InBi₂GaO₆ in R3, no. 146 by PBE+D3(BJ) (remark: doubtful: it includes the strain energy of another functional's geometry) => energy of mixing from In3GaO6 and Bi3GaO6 in the R3 structure -42.69 meV/atom